We ran r2SCAN meta-GGA on LuGa2 [Cmmm] and found that its density is 8.98 g/cm³, its energy above competing phases is 110 meV/atom, its cohesive energy is 3.86 eV/atom and its states at Fermi level is 0.39 per eV per atom.

We ran r2SCAN+rVV10 on PrIrCl [P-3m1] and found that its density is 7.76 g/cm³, its energy above competing phases is 55 meV/atom and its states at Fermi level is 0.36 per eV per atom.

We ran r2SCAN meta-GGA on Ca3Ni2Ga3 [Cmcm] and found that its density is 4.50 g/cm³, its energy above competing phases is 41 meV/atom, its cohesive energy is 3.46 eV/atom and its states at Fermi level is 0.47 per eV per atom.

We ran r2SCAN+rVV10 on OsSi2 [Cmce] and found that its density is 9.70 g/cm³, its energy above competing phases is -106 meV/atom and its cohesive energy is 6.52 eV/atom. As measured, OsSi2 (Cmce) has a density of 9.66 g/cm³ (orthorhombic, X-ray density, X-ray diffraction).

We ran r2SCAN meta-GGA on Ni2GaAs [P21/c] and found that its density is 8.11 g/cm³, its energy above competing phases is 26 meV/atom, its cohesive energy is 4.09 eV/atom and its states at Fermi level is 0.31 per eV per atom.

We ran r2SCAN meta-GGA on 6H-Ba3Fe2WO9 and found that its density is 6.99 g/cm³, its energy above competing phases is 39 meV/atom and its cohesive energy is 5.82 eV/atom.

We ran r2SCAN+rVV10 on Be2C [Fm-3m] and found that its density is 2.48 g/cm³, its energy above competing phases is -297 meV/atom and its cohesive energy is 5.46 eV/atom. In experiments on it, the density is 2.44 g/cm³ (given as specific gravity) and the cohesive energy is 5.12 eV per atom (cubic, atomization energy from thermochemical data at 298 K).

We ran r2SCAN meta-GGA on Zn3P2S8 [P-4n2] and found that its density is 3.06 g/cm³, its energy above competing phases is -4 meV/atom and its cohesive energy is 3.26 eV/atom.

We ran r2SCAN meta-GGA on Co9GaB8 [Cmcm] (NSP calculation) and found that its density is 7.73 g/cm³, its cohesive energy is 5.40 eV/atom and its states at Fermi level is 0.819 per eV per atom.

When ZnAl(HAsO4)(AsO4)·2H2O [P2_1] (NSP calculation) is calculated with r2SCAN+rVV10, the density is 3.43 g/cm³ and the cohesive energy is 4.28 eV/atom.

When NiAs-type PtSn [P63/mmc] is calculated with DFT (PBEsol), the density is 13.01 g/cm³, the energy above competing phases is -77 meV/atom and the states at Fermi level is 0.36 per eV per atom. In experiments on PtSn (P63/mmc), the density is 13.18 g/cm³ (niggliite, nickeline group).

When Mo2CuP [C2/m] is calculated with r2SCAN meta-GGA, the density is 8.89 g/cm³, the energy above competing phases is 124 meV/atom, the cohesive energy is 4.87 eV/atom and the states at Fermi level is 0.66 per eV per atom.

When Sn2P2Se6 [Pc] is calculated with r2SCAN+rVV10, the density is 4.90 g/cm³, the energy above competing phases is 10 meV/atom and the cohesive energy is 3.32 eV/atom. In the lab, Sn2P2Se6 (phase not stated) shows a density of 5.08 g/cm³ (monoclinic).

We ran r2SCAN meta-GGA on Co7Ni [Fm-3m] and found that its density is 9.09 g/cm³, its energy above competing phases is 17 meV/atom, its cohesive energy is 4.71 eV/atom and its states at Fermi level is 0.77 per eV per atom.

When CoB [Pnma] is calculated with BEEF-vdW, the density is 7.42 g/cm³, the energy above competing phases is -146 meV/atom and the states at Fermi level is 0.16 per eV per atom. In experiments on it, the density is 7.25 g/cm³ (single crystal, 291 K, specific gravity).

We ran r2SCAN meta-GGA on Ti8ON4 [P-4m2] and found that its density is 5.05 g/cm³, its energy above competing phases is 53 meV/atom, its cohesive energy is 6.26 eV/atom and its states at Fermi level is 0.60 per eV per atom.